We ran HISS on a Si dangling bond (backed by three N) with added Cl near the interface of SiO2 on Si3N4 (6.8 angstroms inside the Si3N4 (amorphous) from interface 1) (remark: one site in one model; a lower structure may be missing; the passivant doesn't stay bonded at the defect; the defect moves or rebonds away from this site; the same calculation in HSE06 missed its lab check) and found that its ε(+2/0) − E_VBM, a-Si3N4 is 1.01 eV.